According to DFT-LDA, ordered AlTe0.25Se0.25S0.5 [Cm] (remark: doubtful) has a hole mass (harmonic mean over directions) of 0.327 m_e.
According to HSE, ordered InAs0.2Sb0.8 [Cm] has a calculated gap between filled and empty levels of 0.159 eV.
According to HSE, a (101)-oriented surface of Ga4CuY5 [P4/mmm] (13.7 Å thick) has a calculated band gap of 0.00 eV.
According to r²SCAN, a (110)-oriented surface of bcc Fe [Im-3m] (5.9 Å thick) has a work function of 4.88 eV. In the lab, it shows a work function of 5.05 eV (bcc, single crystal, (110) face).
At the MACE-MPA-0 (machine-learned potential) level, Hf2Cu2Ga [P4/mbm] shows a lowest optical phonon at the zone centre (negative if imaginary) of 61.86 cm⁻¹.
According to r2SCAN+rVV10, galena (PbS) [Fm-3m] has a reflectance at 589 nm of 45.05 %, a refractive index at 589 nm of 4.967, an extinction coefficient at 589 nm of 0.741, a refractive index at 193 nm of 0.733 and an extinction coefficient at 193 nm of 1.683. In experiments on it, the refractive index is 3.88 (at 413.3 nm).
According to HSE, a (0001)-oriented surface of 1T-NiLi2O2 (4.9 Å thick) has a largest spin moment on one atom of 1.682 μB.
According to rMS-RPBEl, a neutral Va_{S} center in ZrAsS [C2/m] (30-atom cell, μi = μi(pure element)) (remark: doubtful: it includes the strain energy of another functional's geometry) has a formation energy of 2.68 eV.